Computed values

| Compound | Symmetry | System | Theory | Remark | Result |
|---|---|---|---|---|---|
| Ti2CuAg3 | P-6m2 | +1.5% biaxial strain in the (11-20) plane, other dimensions held | TM | - | DOS near EF (about ±0.2 eV) 0.785 states/eV per atom; strain energy Es 5.804 meV atom⁻¹; mean in-plane normal stress in the tension-positive convention 4.309 GPa |
| AuBr₂Cs₃ | I4/mmm | fixed Cs₃AuI₂ cell | DSH | - | calculated energy band gap 4.7 eV |
| RbHS | P21/m | +1.5% biaxial strain in the (010) plane | RS-DDH | - | calculated energy band gap 5.8 eV |
| Cd₂P₂Ra | P-3m1 | - | PET-MAD-S 1.6 (machine-learned potential) | - | elastic stiffness c44 17.30 GPa; Voigt-Reuss-Hill Poisson ratio ν_VRH 0.289; polycrystalline longitudinal sound velocity 3.617 km s⁻¹; isotropic aggregate VS 1.971 km s⁻¹; θD from the mean sound velocity 217.8 K |
| HfPd₂Zr₃ | P4mm | 8 GPa | r²SCAN+SOC | - | calculated energy band gap 0.0 eV |
| FrCs3Br4 | Cmmm | -1.5% biaxial strain in the (010) plane | hybrid DFT (HSE06) | - | calculated energy band gap 5.4 eV |
| AlC₂Ti₂V | P3m1 | - | DFT (LDA) | doubtful: it includes the strain energy of another functional's geometry | ΔHf -0.8 eV per atom |
| SSe₂TeZn₄ | P3m1 | - | DFT (PBEsol) | - | ΔHf -0.6 eV per atom |
| PtS₂Se₂Sn | C2/m | - | r²SCAN+rVV10 | - | lowest zone-center optical phonon frequency (negative if imaginary) 87.18 1/cm |
| As₃Ga₄N | Amm2 | - | hybrid DFT (HSE06) | - | volume 20 A^3/atom |
| B₄N₃P | Imm2 | - | r²SCAN+rVV10 | - | volume 11 A^3/atom |
| AgAu₂CaZn₂ | P-3m1 | - | DFT (LDA) | - | DOS near EF (about ±0.2 eV) 0.305 states/eV per atom |